Computed values

The recoil ejection of HfF5 from the surface of rearranged form of amorphous HfO2 with F, then modified (added HF: 6.7 per nm²) (kick along the outward normal to the group HfF5 as a whole with ligands that it shared with its neighbours, which has 2 Hf-F and 3 F-Hf bonds to the surface and whose Hf lies 1.62 Å below the highest atom, 1.19 nm² cell at 0 K) was studied in r2SCAN (remark: a learned potential made the glass), where its mean Bader charge of the Hf bonded to it (before the kick) equals 2.69 e.